Simulation summary

N_O in amorphous Ga-Zn oxide (Ga:Zn = 1:2), O site, originally CN = 4 with r(O–Zn) = 1.96, 1.97, 1.99, 2.00 Å
functional: HSE06 (relaxed in HSE06)
remark: a learned potential made the glass; not checked against measurements, and a related check on crystals missed; one site in one model
effective correlation energy U: 1.00 eV

Si dangling bond (Si_2O≡Si•) near the interface of the HfO$_{2}$/SiO$_{2}$ stack with Si(001) (model 2), 0.6 Å beneath the top (001) surface of Si in contact with SiO$_{2}$, interface 1
functional: r2SCAN
remark: one site in one model; the same calculation in HSE06 failed its lab check
effective correlation energy U (charge 0): 0.87 eV